compound & space group & theory & remark & highest phonon wavenumber at q = 0 (without LO–TO splitting) [cm-1] \\
\hline
Hg$_2$Cd$_4$S$_3$Se$_3$ & P3m1 & SevenNet-0 (machine-learned potential) & without LO-TO splitting & 261 \\